Computed values

Formula	Symmetry	System	Method	Remark	Log10 of the solubility in I atoms per host atom (100 °C)	Log10 of the solubility in I atoms per host atom (400 °C)	Log10 of the solubility in I atoms per host atom (800 °C)
copper dialuminide	I4/mcm	interstitial I atom, at 1 bar I2, assuming no compound formation	RPBE on rescaled r2SCAN geometries	not checked against measurements; the small cell strains the interstitial, raising its energy	-58.5	-34.3	-23.0
iridium	Fm3̄m	I–vacancy complex, exposed to I2 gas at 1 bar, equilibrium vacancy population, compound formation suppressed	PBEsol on rescaled r2SCAN geometries	not checked against measurements	-60.9	-35.7	-24.0
scandium trialuminide	Pm3̄m	interstitial I atom, I kicks out one Al and occupies its site, HI and H₂ partial pressures of 1 bar each, neglecting compound formation	PBEsol on rescaled r2SCAN geometries	not checked against measurements; the small cell strains the interstitial, raising its energy	-76.3	-44.5	-29.6
titanium nitride	Fm3̄m	interstitial I atom, I on the N site with the host atom pushed off it, p(I2) = 1 bar, assuming no compound formation	r²SCAN	not checked against measurements; the small cell strains the interstitial, raising its energy	-207.7	-117.2	-75.2